First-principles data

According to rVV10, the (10-10) surface plane of SiGe5C6 (P31m) (4.8 Å film) has an electron affinity of 4.8 eV.
According to r2SCAN+rVV10, a 2D sheet of ZrSe3 (P2_1/m) (1 layer) has an electron affinity of 5.0 eV.
At the DFT (PBE) level, the (11-20) surface of rhombohedral LaOF (R-3m) (4.0 Å film) shows an electron affinity of 1.3 eV.
According to DFT (PBEsol), the (11-20) surface plane of GaAl2N3 (P3m1) (9.4 Å film) has an electron affinity of 3.5 eV.